DFT-r2SCAN predicts that monoclinic CsLi$_2$O$_{12}$Si$_4$Ta (No. 5) has a formation enthalpy of -2.92 eV atom⁻¹.
DFT-r2SCAN predicts that hexagonal Ge$_3$MnNi$_5$ (No. 193) has a formation enthalpy of -0.24 eV atom⁻¹.
r²SCAN+rVV10 predicts that cubic Mg$_{30}$SnTe$_{32}$(221) (No. 215) has a surface energy σ of 0.55 J/m2.
r²SCAN+rVV10 gives monoclinic I$_9$OsRe$_2$ (No. 11) a density of 6.51 g/cm^3, a signed distance to the hull of all other phases (positive above) of 59 meV/atom and an E$_{coh}$ of 3.13 eV atom⁻¹.